With LDA on r2SCAN+rVV10 geometries, we obtain for a Pca2_1 Hf0.5Zr0.5O2 (011) slab in vacuum (8 cation layers) (polar axis c, Hf and Zr in alternate planes, 1×2 cell, with 3 × (OH⁻ added on the positive face and H⁺ added on the negative face) per 75 Å² cell) (remark: not checked against measurements; it may have no barrier to the lower form; sensitive to the arrangement of H; only metastable) a vacuum level at the polarization's positive face minus that at its negative face of 0.03 eV.

With r2SCAN+rVV10, we obtain for a free-standing (111) film of 5 cation layers cut from rhombohedral (R3) HfO2 (indexed on a 5.1 × 5.1 × 5.1 Å cell, with 1 × (OH⁻ added on the positive face and H⁺ added on the negative face) per 44 Å² cell, faces named by its polarization as cut) (remark: not checked against measurements; the film left that phase as it relaxed, and what it became depends on the search; sensitive to the arrangement of H) a vacuum level at the polarization's positive face minus that at its negative face of 0.54 eV.

Calculations on a free-standing (011) film of 8 cation layers cut from polar orthorhombic (Pca21) ZrO2 (polar axis c, with 1 × (Cl⁻ added on the positive face and H⁺ added on the negative face) per 38 Å² cell) with HSE06 on r2SCAN+rVV10 geometries (remark: not checked against measurements; sensitive to the arrangement of H) yield a vacuum level at the polarization's positive face minus that at its negative face of 2.79 eV.

Calculations on an unsupported w-AlN(0001) film (P6_3mc, 4 cation layers) (2×2 cell, with 3 × (F⁻ added on the positive face and H⁺ added on the negative face) per 33 Å² cell) with r2SCAN on r2SCAN+rVV10 geometries (remark: not checked against measurements; sensitive to the arrangement of H) yield a vacuum level at the polarization's positive face minus that at its negative face of 4.88 eV.

Calculations on an unsupported w-ZnO(0001) film (P6_3mc, 7 cation layers) (bare) with r2SCAN on r2SCAN+rVV10 geometries (remark: not checked against measurements; unsure, as the film's gap is nearly or fully closed in r2SCAN+rVV10) yield a vacuum level at the polarization's positive face minus that at its negative face of -3.88 eV.